DFT results

PBEsol run on titanium aluminum carbide 312 MAX phase finished: mean density of states in a window of roughly ±0.4 eV centred on E_F = 0.328 states/eV per atom